Computed values

Within r2SCAN+rVV10, Pm3̄m MgAu(110)/Cmc2₁ strontium pyroniobate (010) is found to have a shortest distance across the interface of 2.01 Å and an interface dipole potential step ΔV of 0.631 eV.